| crystal | case | theory | remark | result |
|---|---|---|---|---|
| Ge-Sn oxidation reaction of GeH₂(OH)-SnH₃ (a molecular model of GeSn) with aqueous peroxyacetic acid | microsolvated by 3 additional waters, 1 mol/L etchant, concerted oxidation | PBE0-D3(BJ)/SMD//B3LYP-D4 | this method missed its lab check | free-energy barrier relative to infinitely separated reactants, Ge-O forms, Sn-O forms, Ge-Sn breaks, O-O breaks, H transfer, 25 °C 107.6 kJ/mol |
| InAlP2 (P-4m2) with Mg on 12.5% of the Al sites (1.4×10²¹ cm⁻³) | ordered alloy, periodic array of neutral dopants, at the undoped r2SCAN lattice, no spin-orbit coupling | HSE06 on r²SCAN geometries | not checked against measurements | shift of the valence band maximum on doping, referenced to the host atomic cores 0.086 eV; unfolded spectral weight of the valence band maximum 97 %; percentage contribution of magnesium to the valence band maximum (VBM) 0.5 %; doping-induced conduction band edge shift (aligned at the host cores) 0.074 eV; unfolded spectral weight of the conduction band minimum 98 %; magnesium character of the conduction band edge 0.7 % |